Computed values

formula & space group & case & method & remark & electronic density of states at the Fermi energy, N(EF) [states/(eV atom)] \\
\hline
CuAl2 & I4/mcm & randomly placed Cu vacancies, 6.2 per 100 lattice sites, or 19% of the Cu sites & LDA on PBEsol geometries & - & 0.37 \\
Cu & Fm-3m & free-standing 5.06 nm thick (110) film, 40 atomic layers & RPBE on rescaled r2SCAN geometries & - & 0.333 \\
cubic CoSi₂ & Fm3̄m, cubic & free-standing [110] NW (diameter 1.01 nm), 24 atoms per repeat, as Co8Si16 & RPBE on rescaled r2SCAN geometries & run without spin, though it may be magnetic & 0.652 \\
orthorhombic NiSi & Pnma, orthorhombic & free-standing [001] NW (diameter 0.57 nm), 12 atoms per repeat, as Ni6Si6 & RPBE on rescaled r2SCAN geometries & partly reconstructed from the ideal cut; functionals differ widely on its moments; its moments gain little, and may vanish with more k-points & 0.990 \\